{"compound": "In5As3Sb2", "space_group": "C2/m", "system": "(100) surface, 9.3 Å film", "method": "PBEsol", "DOS within ~0.2 eV of EF [states/eV per atom]": 0.493}
{"compound": "alpha-nickel(II) molybdate", "system": "point defect Au_{Mo} (site 2 of 2), 1 in 4", "method": "PBEsol", "remark": "doubtful: the moment doesn't fit the electron count, so bands are partly filled on this k-mesh", "net μ_spin per cell [μ_B]": 6.846, "maximum local spin moment [μ_B]": 1.511}
{"compound": "TiMo3S5Se3", "space_group": "Cm, no. 8", "system": "neutral point defect Se_{S} (site 2 of 5), 24-atom cell", "method": "HSE06+D3(BJ)", "DOS within ~0.4 eV of EF [states/eV per atom]": 0.163}
{"compound": "VCr3Fe10", "space_group": "Amm2", "method": "r²SCAN", "remark": "doubtful", "mean atomic volume [Å³/atom]": 11.9}
{"compound": "BaYCuNiO5", "space_group": "P4mm, no. 99", "system": "neutral point defect O_{i}, 36-atom cell", "method": "PBEsol", "DOS within ~0.4 eV of EF [states/eV per atom]": 0.373}
{"compound": "Sn2PtSe4S2", "space_group": "C2/m, no. 12", "method": "r2SCAN+D3(BJ)", "E_form [eV/atom]": -0.47}
{"compound": "RuRh2Pd", "space_group": "P4/mmm, no. 123", "method": "PBEsol+DMFT", "largest screened d-shell local moment in the paramagnetic phase [μ_B]": 0.152, "instantaneous d-shell moment (maximum over sites) [μ_B]": 1.635, "quasiparticle mass enhancement": 1.212}
{"compound": "Pt5Ni", "space_group": "P-62m, no. 189", "method": "HSE06", "magnetic moment [μB/atom]": 0.58}
{"compound": "BaNbO3", "space_group": "P63/mmc, no. 194", "system": "point defect Sb_{Nb}, 1 in 8", "method": "TM", "remark": "doubtful: it includes the strain energy of another functional's geometry", "substitution energy E_sub [eV]": 4.19}
{"compound": "Hf5C3Sn2", "space_group": "P-1, no. 2", "system": "neutral point defect V_{C} (site 1 of 2), 30-atom cell", "method": "r²SCAN", "avg. 1NN radial relaxation around the defect (+ outward, − inward) [Å]": 0.065, "maximum host-atom displacement [Å]": 0.076}
{"compound": "ScTiCu4GaAl", "space_group": "P4/mmm, no. 123", "system": "point defect Ni_{Cu}, 1 in 16", "method": "r2SCAN+rVV10", "DOS within ~0.4 eV of EF [states/eV per atom]": 0.314}
{"compound": "epsilon-Fe5Al8", "system": "point defect Ag_{Fe} (13-fold site), 1 in 10", "method": "r²SCAN", "DOS within ~0.4 eV of EF [states/eV per atom]": 0.404, "spin polarisation near the Fermi level [%]": -29.07, "net μ_spin per cell [μ_B]": 15.12, "maximum local spin moment [μ_B]": 2.319}